Simulation summary

crystal & case & functional & remark & result \\
\hline
the gas-phase reaction BH2(NiPr2) → BH3 + iPrN=CMe2 & - & ωB97M(2)//PBE0-D3(BJ) & not checked against measurements & reaction enthalpy change, ΔH$_{rxn}$ (298 K) 230.9 kJ/mol \\
carbon-depositing step CNH$_2$* → NH$_2$* + C* on aluminum-terminated RuAl(100) & - & r2SCAN+rVV10//rev-vdW-DF2 & the same calculation in rev-vdW-DF2 missed its lab check & barrier height from the adsorbed reactant to the transition state 0.70 eV \\
unsupported 6-cation-layer Hf$_{0.5}$Zr$_{0.5}$O$_2$ (-111) slab cleaved from the monoclinic P21/c phase & Hf and Zr in alternate planes, bare & r2SCAN+rVV10 & this method missed its lab check & deviation of the cation interplanar spacing d_1,2 from its bulk value (planes indexed from the surface, averaged over the two film surfaces) 0.5 %; deviation of the cation interplanar spacing d_2,3 from its bulk value (planes indexed from the surface, averaged over the two film surfaces) 0.1 %; deviation of the cation interplanar spacing d_3,4 from its bulk value (planes indexed from the surface, averaged over the two film surfaces) 0.1 % \\
F on O's site in amorphous In-Ga oxide (In:Ga = 1:2) & at an O site originally bonded to Ga at 1.83 Å, In at 2.06 Å, In at 2.15 Å & HSE06 & a learned potential made the glass; not checked against measurements; one site in one model & transition level (+/-) below E$_c$ -0.03 eV \\
amorphous In-Ga-Zn oxide (In:Ga:Zn = 3:1:1) & Ga atom (bonded to 4 O at 1.81 to 1.93 Å), defect-free, quenched sample 3 & LAK on r2SCAN geometries & such values missed their lab check; a learned potential made the glass & ⁷¹Ga quadrupole coupling constant (C_Q) -21.7 MHz \\
adlayer of CH$_3$ on the Si termination of NiSi$_2$(111) & 1.15 nm² cell & rev-vdW-DF2 & - & work function at a coverage of 7.8 per nm² 3.87 eV; adsorbate Bader charge, averaged over the adlayer, at 7.8 adsorbates/nm² -0.63 e \\
reaction WO$_2$Cl$_2$(g) + SiH$_4$(g) → WO$_2$(SiH$_3$)Cl(g) + HCl(g) & - & ωB97M-V//ωB97X-D3(BJ) & not checked against measurements & enthalpy change from reactants to products at 298 K 113.1 kJ/mol; ΔG$_r$ at 1 bar and 100 °C 106.5 kJ/mol; ΔG$_r$ at 1 bar and 200 °C 104.7 kJ/mol; ΔG$_r$ at 1 bar and 300 °C 102.8 kJ/mol; ΔG$_r$ at 1 bar and 400 °C 100.9 kJ/mol \\
monoclinic Ga$_2$O$_3$ & gallium monovacancy (V_Ga), tetrahedral Ga site, charge -3, no free-carrier scattering, 1e20 defects/cm³, averaged over directions & HSE06 (partly with r2SCAN force constants) + T-matrix and Boltzmann transport & the same calculation in r2SCAN missed its lab check on dopants that give free carriers; the defect's scattering is probably a little low; the change in the bonds probably reaches beyond the atoms calculated; probably a little high, from the phonon mesh; a lower structure may have been missed; this charge state may not be the stable one & reduction in lattice thermal conductivity at 300 K 27 %; defect-induced thermal resistivity at 300 K 22 m K/kW \\
aqueous [Pt(OH)$_5$(H$_2$O)]⁻/[Pt(OH)$_3$(H$_2$O)]⁻ redox couple (reduction consumes 2 H⁺ and 2 e⁻ and releases 2 H$_2$O) & - & LC-ωPBE-D3(BJ)/SMD//B3LYP-D4 with no outer waters & the same calculation in ωB97M-V/SMD missed its lab check; the method's mean absolute error on like measurements is 0.44 V & standard reduction potential vs. SHE 0.91 V \\
borophosphosilicate glass with three B and two P to 14 Si (modelled as Si28B6P4O75) & reaction B-O + H2 → B-H + H-O of one molecule with one B-O bond, at one 1.35 Å bond picked as typical, with the attacked B bonded to 3 O, and the leaving O to 1 B and 1 Si at an angle of 149° to the bond & rev-vdW-DF2 on r2SCAN+rVV10 geometries & barely checked against measurements; the glass is a bond-switching model; probably about 0.2 eV too low, to judge by coupled cluster on molecules; the attacked bond doesn't fully break & E$_{TS}$ (vs. free gas + empty glass) 2.10 eV; barrier height from the molecule's lowest-energy configuration adjacent to the bond 2.16 eV \\
the aqueous cleavage of the Si-O bond of Si(OH)3-OSiH3 (a cluster model of SiO2) by acid hydrolysis with H3O⁺ & 1 further explicit water, etchant at 1 mol/L, associative path & r2SCAN-D4/SMD//B3LYP-D4 & this method missed its lab check; with so few waters the separated reactants lie too high, so the etchant seems too reactive & relative Gibbs energy of the pre-reactive complex (25 °C, separated reactants as zero) 20.4 kJ/mol; Gibbs free energy of the intermediate (adduct) relative to the separated reactants at 25 °C 80.0 kJ/mol; relative Gibbs energy of the post-reaction complex (25 °C, separated reactants as zero) 47.4 kJ/mol \\
Ni-decorated Σ9 (114)[1-10] symmetric tilt grain boundary in bcc Mo & substituting for Mo, 1.19 solute atoms per nm² & r2SCAN + Landauer transport & this method missed its lab check on pure metals' clean boundaries & change in specific resistance relative to the clean grain boundary -0.019 fΩ m²; areal resistance 0.872 fΩ m²; average probability of electron reflection 51.7 %; ballistic Landauer conductance per unit area 0.5934 ×10¹⁵ S/m² \\